Simulation summary

Crystal & Symmetry & System & Theory & Remark & Result \\
\hline
caesium lithium tungstate & I-4 & - & GGA-PBE & - & unit-cell parameter a 5.996 Å; cell length c 8.394 Å; ρ 4.266 g/cm^3; average nearest-neighbor distance ⟨dNN⟩ 2.023 Å \\
CdZnO2 & P3m1 & +0.5% biaxial strain in the (0001) plane & GGA-PBE & - & ΔE vs. the undeformed cell 0.257 meV atom⁻¹; mean in-plane normal stress in the tension-positive convention 0.681 GPa \\
MoTa2NbC4 & Cmm2 & - & MACE-MPA-0 (machine-learned potential) & without LO-TO splitting & highest phonon wavenumber at q = 0 (without LO–TO splitting) 547 cm⁻¹ \\
MoNb & Cmm2 & - & r²SCAN & - & cell volume per atom 16.7 Å³ per atom \\
CdHgS2 & P-4m2 & +4.5% shear strain between [110] and [001] & r²SCAN & - & softest optical mode frequency at q = 0 (negative if unstable) 31.25 cm⁻¹ \\
HfAl2PbO6 & R32 & - & HSE06@PBE & - & calculated E_gap 3.72 eV \\
Cu2NiCo2 & Imm2 & (010) plane strained biaxially by +0.5% & GGA-PBEsol & - & calculated E_gap 0.00 eV \\
V2SnMgO8 & Amm2 & - & GGA-PBE & - & cell volume per atom 12.5 Å³ per atom \\